DFT results

PBEsol, from the optical spectrum run on Ca₃YO₄ (I4/mmm), wavelength: 633, thickness: 10 finished: intraband plasma frequency = 4.18 eV
r2SCAN meta-GGA run on SmYbHf₂Si₈C₃N₁₁ (P1) finished: V/N = 11.3 Å3/atom
r2SCAN, for the best-conducting or the mean polarisation run on LiMgGa₂ (P4₂/mnm) finished: lowest plasmon energy ħω_p (highest-conductivity or averaged polarization) = 12.83 eV
r2SCAN meta-GGA run on Y₂Mn₃Fe (R3̄m), wavelength: 633, thickness: 10 finished: smallest principal value of ħω_p = 1.56 eV, ω_p,mid/ω_p,max (principal values) = 0.97, reflectivity at 633 nm = 53 %, quasi-static Q_LSPR (−ε_1/ε_2) at 633 nm = 0.09, CIE 1976 lightness (L*) = 77, red–green coordinate a* = 1
Boltzmann equation in PET-MAD, on a structure that the potential relaxed and DFT didn't run on CsRb₂Ag₂GaSeS₃ (P2₁/c), temperature: 300 finished: orientationally averaged κ_ph at room temperature from the BTE with MLIP force constants = 0.27 W m⁻¹ K⁻¹, κ_L along the highest-κ_L direction (BTE, MLIP, 300 K) = 0.30 W m⁻¹ K⁻¹, κ_L along the lowest-κ direction at room temperature (MLIP, BTE) = 0.21 W m⁻¹ K⁻¹, ratio of largest to smallest principal lattice thermal conductivity at room temperature from the phonon Boltzmann equation with a machine-learnt potential = 1.44, Tr(κ_L)/3 of the isotope-pure crystal at room temperature from the phonon Boltzmann equation with an ML interatomic potential = 0.27 W m⁻¹ K⁻¹, average phonon linewidth as a percentage of frequency at room temperature from a BTE calculation with a machine learning potential (MLP) = 5.31 %
r2SCAN+rVV10 run on CuBe2BSe4 (I-42m), (102) surface finished: surface energy γ = 0.65 J m-2
r2SCAN+rVV10 run on Ca4(O2)F6 (Cmmm) finished: mass density = 3.23 g/cm^3, E_hull (compound itself excluded from the hull) = 34 meV atom⁻¹, atomisation energy per atom = 5.40 eV atom⁻¹
r2SCAN meta-GGA run on Ca2Sb (I4/mmm) finished: formation energy = -1.06 eV atom⁻¹